{"formula": "B3 silver bromide", "case": "+0.5% equibiaxial strain in (001)", "xc": "DFT (PBE)", "electron effective mass m* [mₑ]": 0.21, "experiment": "unstrained AgBr (Fm-3m): electron mass 0.29 m_e (weighted average over directions)"}